Simulation summary

the (112) FeIn3 surface (P4_2/mnm) (nonmagnetic calculation) was studied in LDA (remark: may be polar), where its surface energy γ equals 1.3 J/m2.
The (211) surface of TaNb6In (Pm-3) was studied in r²SCAN, where its surface energy γ equals 2.4 J/m2.
Within r2SCAN+rVV10, the (210) surface of zinc-blende InP (F-43m) is found to have a surface energy γ of 1.1 J/m2. Experimentally, InP (F-43m) has a surface energy of 0.86 J/m² (single crystal, (110) face, indentation bend fracture).
Within r²SCAN, the (211) Ce4Rh12Si surface (Im-3m) is found to have a surface energy γ of 1.8 J/m2.